Computed values

When Sc2(SeO3)3 (space group P63/m) is calculated with G0W0 from r2SCAN, before the exciton, the theoretical G₀W₀ quasiparticle gap (excitonic effects neglected) is 7.11 eV.

When Ca2In2S5 (space group P-3m1, #164) is calculated with G0W0 from r2SCAN (with r2SCAN's spin-orbit coupling added), the theoretical direct QP gap (G₀W₀+SOC) is 2.19 eV and the theoretical G0W0+SOC direct–fundamental gap difference is 0.00 eV.